DFT results

| Crystal | Symmetry | System | Functional | Remark | Result |
|---|---|---|---|---|---|
| (001) Ti3MgSr2O9 surface | P4/mmm | - | band alignment (HSE06, as a correction to r²SCAN+rVV10) | a learned potential puts a cut that couldn't be used 0.33 J/m² lower; the crystal distorts in a learned potential | HSE06 driving force for photocatalytic H₂ evolution at pH 7 -0.14 eV; HSE06 driving force for water oxidation at pH 7 2.29 eV; min(HER margin, OER margin) at pH = 7 (HSE06, most stable surface) -0.14 eV |
| KNdCdTe3 | Cmcm | (100) surface, against: water | band alignment (HSE06, as a correction to r²SCAN+rVV10) | a learned potential puts a cut that couldn't be used 0.06 J/m² lower | HSE06 driving force for photocatalytic H₂ evolution at pH 7 1.02 eV; HSE06 driving force for water oxidation at pH 7 -0.36 eV; HSE06 minimum band-edge margin for overall water splitting at neutral pH -0.36 eV |
| (11-20) ordered Hg0.2Cd0.8Te surface | R3m | - | band alignment (HSE06, as a correction to r²SCAN+rVV10) | - | HSE06 driving force for photocatalytic H₂ evolution at pH 7 -0.36 eV; HSE06 driving force for water oxidation at pH 7 0.26 eV; min(HER margin, OER margin) at pH = 7 (HSE06, most stable surface) -0.36 eV |
| MgTe | F-43m | (110) surface | band alignment (HSE06, as a correction to r²SCAN+rVV10) | - | HSE06 driving force for photocatalytic H₂ evolution at pH 7 0.99 eV; HSE06 driving force for water oxidation at pH 7 1.11 eV; min(HER margin, OER margin) at pH = 7 (HSE06, most stable surface) 0.99 eV |
| Sb2Te3 (antimony tritelluride) | Pnma | (100) slab | band alignment (HSE06, as a correction to r²SCAN+rVV10) | - | HSE06 driving force for photocatalytic H₂ evolution at pH 7 -0.02 eV; HSE06 driving force for water oxidation at pH 7 -0.58 eV; min(HER margin, OER margin) at pH = 7 (HSE06, most stable surface) -0.58 eV |
| (110) ZnCu2SiSeS3 surface | Cm | against: water | band alignment (HSE06, as a correction to r²SCAN+rVV10) | from the mean of two faces 0.3 eV apart | HSE06 driving force for photocatalytic H₂ evolution at pH 7 0.64 eV; HSE06 driving force for water oxidation at pH 7 0.45 eV; HSE06 minimum band-edge margin for overall water splitting at neutral pH 0.45 eV |
| CdAs2 (cadmium diarsenide) | I4122 | (411) slab, against: water | band alignment (HSE06, as a correction to r²SCAN+rVV10) | from the mean of two unlike faces | HSE06 driving force for photocatalytic H₂ evolution at pH 7 -0.30 eV; HSE06 driving force for water oxidation at pH 7 0.01 eV; HSE06 minimum band-edge margin for overall water splitting at neutral pH -0.30 eV |
| (010) CuSi2P3 surface | Cc | - | band alignment (HSE06, as a correction to r²SCAN+rVV10) | - | HSE06 driving force for photocatalytic H₂ evolution at pH 7 -0.20 eV; HSE06 driving force for water oxidation at pH 7 -0.07 eV; min(HER margin, OER margin) at pH = 7 (HSE06, most stable surface) -0.20 eV |
| Ag2ZnSiSeS3 | Cm | (110) surface | band alignment (HSE06, as a correction to r²SCAN+rVV10) | from the mean of two faces 0.6 eV apart; about 0.7 eV less on a face of like energy | HSE06 driving force for photocatalytic H₂ evolution at pH 7 -0.01 eV; min(HER margin, OER margin) at pH = 7 (HSE06, most stable surface) -0.01 eV |
| AgHg2AlTe4 | I-42m | (110) surface, against: water | band alignment (HSE06, as a correction to r²SCAN+rVV10) | - | HSE06 driving force for photocatalytic H₂ evolution at pH 7 -0.51 eV; HSE06 driving force for water oxidation at pH 7 0.25 eV; HSE06 minimum band-edge margin for overall water splitting at neutral pH -0.51 eV |